trigonal GeSi10C5 (P3m1); GFN1-xTB (tight binding); average DOS within approximately ±0.4 eV of the Fermi level: 0.239 states/eV per atom
orthorhombic Al8SiCN4S2 (Amm2), -3% strain applied along the [100] axis; DFT (r2SCAN); distance from Si to its farthest first-shell neighbor: 2.271 Å; average Poisson strain: 0.950 %
Ti3MoSi4 (Pm), -4.5% biaxial strain in the (001) plane; DFT-PBEsol; volume: 14 Å³ per atom
Sb3Ga3N5As (P3m1), at 2 GPa; rev-vdW-DF2; volume: 17 Å³ per atom
orthorhombic UCo2Ni2In (C222_1); DFT (LDA) (remark: doubtful: it includes the strain energy of another functional's geometry); ΔE relative to the Imm2 configuration: -5.073 meV/atom
cubic Cr3Sn (Pm-3n), in the unit cell of Cr3Al; WC; magnetic moment: 0.0 μ_B/atom
cubic Cr6InSi (Pm-3), under biaxial strain of +1% in the (001) plane; DFT (r2SCAN); volume: 13 Å³ per atom
cubic Ca3IrO6 (Fm-3m); SCAN; formation energy: -2.2 eV per atom
monoclinic V4PbSiN2 (P2/m); DFT-PBEsol; formation energy: -0.6 eV per atom
tetragonal Pd5AuSb (P4/mmm); DFT-PBEsol; average DOS within approximately ±0.2 eV of the Fermi level: 0.524 states/eV per atom; G_H: 45.27 GPa; VRH-averaged elastic modulus E: 124.7 GPa; elastic stiffness c11: 201.2 GPa; elastic stiffness c12: 147.6 GPa; elastic stiffness c13: 154.8 GPa
monoclinic IrSeSO8 (Cm); r²SCAN+D3(BJ); largest local magnetic moment (spin contribution): 0.662 μB
monoclinic Sr2Ge3O8 (C2/m); PBEsol+D3 (remark: doubtful: it includes the strain energy of another functional's geometry); formation energy: -2.3 eV per atom